Simulation summary

Within PBEsol, sillimanite (Al2SiO5) (under biaxial strain of +3% in the (100) plane) is found to have a maximum first-shell O–neighbour separation r_max of 1.943 Å and a strain perpendicular to the (100) plane of -3.080 %.

Within r²SCAN+D3(BJ), Ti3C2Ge MAX phase (P = 3 GPa) is found to have a mean density of states in a window of roughly ±0.4 eV centred on EF of 0.294 states/eV per atom.

Within PET-OMat-S (machine-learned potential), Hf1 O6 Sr2 Ti1 (space group P4/mmm, No. 123) is found to have a V/N of 13.3 Å³ per atom.

Within CHGNet 0.3.0+D3(BJ) (machine-learned potential), Ge1 Se6 Sn2 (space group C2/m, No. 12) (under biaxial strain of +1.2% in the (001) plane) is found to have an E_strain of 0.869 meV/atom and an average in-plane stress (σxx + σyy)/2 (tensile > 0) of 0.498 GPa.